First-principles data

DFT-r2SCAN gives AlAg₂Pd₂ (space group #139) a resistivity times mean free path, ρλ (along c) of 10.66 10⁻¹⁶ Ω m². DFT-PBEsol predicts that Rh₃Ca₂Sb (space group #166) (constrained to the Ca₂Rh₃As lattice) has a resistivity times mean free path, ρλ (along c) of 13.85 10⁻¹⁶ Ω m².